First-principles data

- ordered In0.5Al0.5P (P-4m2, no. 115), Na dopant on an In site: HSE06 (remark: a charge may not be stable) charge-state transition level (0/−) referenced to the VBM 0.49 eV, charge-state transition level (0/−) under the CBM 1.77 eV
- tetragonal GeO2, vacancy on the Ge sublattice, total magnetic moment 2 μB for q = 0 and 1 μB for q = -1: HISS (remark: the same atoms are lower as another defect; this method missed its lab check) charge-state transition level (0/−) referenced to the VBM 2.28 eV, charge-state transition level (0/−) under the CBM 2.75 eV